Computed values

| Crystal | Symmetry | System | Functional | Result |
|---|---|---|---|---|
| alpha-AlAsO₄ | - | - | r²SCAN+rVV10 | largest principal value of the r2SCAN BTE lattice thermal conductivity tensor at 300 K 8.06 W/m·K; κ_L enhancement of the isotopically pure crystal over natural abundance at 300 K in r2SCAN with van der Waals interactions 0.04 % |
| Li2CdSnS4 | Pmn21 | - | r²SCAN+rVV10 | largest principal value of the r2SCAN BTE lattice thermal conductivity tensor at 300 K 7.48 W/m·K |
| ZnAlSbS | R3m | - | r²SCAN+rVV10 | largest principal value of the r2SCAN BTE lattice thermal conductivity tensor at 300 K 7.05 W/m·K |
| GaAlTe3 | Cc | - | DFT (r2SCAN) | largest principal value of the r2SCAN BTE lattice thermal conductivity tensor at 300 K 4.95 W/m·K; r2SCAN gain in phonon thermal conductivity at 300 K with all elements monoisotopic 1.93 % |
| Ga2SnTe | I-42d | - | DFT (r2SCAN) | largest principal value of the r2SCAN BTE lattice thermal conductivity tensor at 300 K 9.22 W/m·K |
| Cu2Al2Se3S | C2 | - | DFT (r2SCAN) | largest principal value of the r2SCAN BTE lattice thermal conductivity tensor at 300 K 6.00 W/m·K |
| Sr₆MgZr(BO₃)₆ | R-3 | - | DFT (r2SCAN) | largest principal value of the r2SCAN BTE lattice thermal conductivity tensor at 300 K 2.03 W/m·K |
| Mg₂SnSiN₄ | I-42m | - | DFT (r2SCAN) | largest principal value of the r2SCAN BTE lattice thermal conductivity tensor at 300 K 53.05 W/m·K |
| ScAlCO | P6₃mc | - | DFT (r2SCAN) | largest principal value of the r2SCAN BTE lattice thermal conductivity tensor at 300 K 27.72 W/m·K |
| kyanite (Al₂SiO₅) | - | - | r²SCAN+rVV10 | largest principal value of the r2SCAN BTE lattice thermal conductivity tensor at 300 K 29.24 W/m·K |
| AgZnGaS₃ | I-42d | temperature: 300, grain: 20 | DFT (r2SCAN) | largest principal value of the r2SCAN BTE lattice thermal conductivity tensor at 300 K 2.15 W/m·K; average LTC at 300 K excluding isotope scattering, from r2SCAN Boltzmann transport calculations 2.11 W/m·K; four-phonon scattering rate of heat-carrying phonons normalized to their total rate at 300 K (Boltzmann equation, r2SCAN functional) 18.3 %; phonon mean-free-path at a normalised accumulated thermal conductivity of 0.5 at 300 K (Peierls–Boltzmann equation, r²SCAN) 56.6 nm; r2SCAN phonon thermal conductivity in the a direction at 300 K from Boltzmann transport theory 2.06 W/m·K; κ_ph(300 K) parallel to b from the Peierls–Boltzmann equation at the r²SCAN level 2.06 W/m·K |
| Sr₆YGa(BO₃)₆ | R-3 | - | DFT (r2SCAN) | largest principal value of the r2SCAN BTE lattice thermal conductivity tensor at 300 K 2.36 W/m·K |
| CdGe₂O₅ | P-1 | - | DFT (r2SCAN) | largest principal value of the r2SCAN BTE lattice thermal conductivity tensor at 300 K 4.89 W/m·K |
| TlSe-type TlInS2 | I4/mcm | - | r²SCAN+rVV10 | largest principal value of the r2SCAN BTE lattice thermal conductivity tensor at 300 K 2.07 W/m·K |
| Cu₂AlBS₄ | I-4 | - | r²SCAN+rVV10 | largest principal value of the r2SCAN BTE lattice thermal conductivity tensor at 300 K 8.37 W/m·K |
| Cs₂SiAs₂ | Ibam | - | DFT (r2SCAN) | largest principal value of the r2SCAN BTE lattice thermal conductivity tensor at 300 K 2.18 W/m·K |